Calculated properties

transition-state theory on rev-vdW-DF2//r2SCAN+rVV10 predicts that the reaction MoCl5 → MoCl4* + Cl* at a full inhibitor layer of trimethoxy(propyl)silane (bound by Si(nPr)(OMe)3 + H* → SiC5H13O2* + CH4O; 2.3 per nm²) on hydroxylated monoclinic ZrO2(-111) facet bearing 4.5 bridging OH groups per square nanometer (1.33 nm² cell, gas at 10 Pa) (remark: not checked against measurements; a higher saddle may lie on the way; from a constrained structure, not a true saddle; with estimated vibrations) has an Arrhenius activation energy of the reaction from the adsorbed state at 400 °C of 2.99 eV, a log10 of the rate constant from the adsorbed state in s⁻¹ at 400 °C of -10.0 and a lg of the reactive collision probability at the surface at 400 °C of -24.7. DFT (r2SCAN) gives Cl at the coincidence interface of Rh(111) with N-terminated TiN(111) (most stable site, one solute atom per 1.00 nm², matched at 16:13 surface cells, rotated by 13.9°, TiN strained by -0.4% and -0.4%) (remark: an idealized interface, with no sites tried inside the TiN) a minimum Cl-Rh distance from the solute of 2.34 Å, a minimum Cl-N distance from the solute of 2.82 Å, a Bader charge of the Cl solute of -0.39 e and a Voronoi volume VV of solute Cl of 13.8 Å³. optB88-vdW//r2SCAN+rVV10 gives the reaction [C2H3O2]* + WCl5 → Cl* + [C2H3O2]WCl4* at a full inhibitor layer of acetic acid (bound by AcOH → C2H3O2* + ½ H2; 7.4 per nm²), less one molecule per cell, on pristine W(110) (1.48 nm² cell) (remark: not checked against measurements; a structure isn't fully relaxed; from a constrained structure, not a true saddle; the true top may be higher) an apparent barrier (transition state vs. separated reactants) of 0.77 eV. r2SCAN-D4//ωB97X-D3(BJ) gives the gas-phase dissociative electron attachment e⁻ + Pd(allyl)2 → Pd(allyl)⁻ (rearranged) + allyl (remark: not checked against measurements) a thermochemical threshold at 0 K of 2.01 eV. DFT-PBEsol predicts that Ti_4 on Si(111):CH3, one CH3 per outermost Si atom (lowest form found, unreacted with the surface) (remark: the same calculation in r2SCAN+rVV10 missed its lab check; a much lower form may have been missed; rests on an intact structure that is metastable against reacting with the surface) has an excess energy per atom relative to the bulk metal of 2.87 eV, an Eb = (E_slab + n E_atom − E_cluster/slab)/n of 2.95 eV and a dissociation energy into adsorbed 2-atom and 2-atom clusters of -0.06 eV. B2GP-PLYP-D3(BJ)//ωB97X-D3(BJ) predicts that the reaction AuCl(PF3)(g) + e⁻ → AuCl⁺(g) + PF3(g) + 2e⁻ (remark: not checked against measurements) has a thermochemical threshold at 0 K of 12.85 eV. PBE0-D3(BJ) gives gaseous YCp2Ph a magnitude of the dipole moment of 1.18 D, an ε_HOMO of -6.38 eV, a calculated E_gap (HOMO-LUMO) of 5.11 eV, a vibrational zero-point energy of 673.4 kJ mol⁻¹, a S°_298 of 538 J/(mol K) and a strongest IR band position (harmonic) of 794 cm-1. LAK on r2SCAN geometries predicts that an O atom (bonded to 2 Ga and 1 Zn; 3.01 Å from the defect) at interstitial H (charge -1; as H on metal; nearest metals Ga at 1.6 Å, Zn at 2.1 Å, Ga at 3.2 Å, Zn at 3.4 Å and In at 3.7 Å) in low-density a-InGaZnO4 model with ρ = 4.75 g·cm⁻³ (remark: such values missed their lab check; a learned potential made the glass; usually not the lowest form at this charge; the sign means little, as η is near 1) has a NQCC C_Q for ¹⁷O of 3.48 MHz.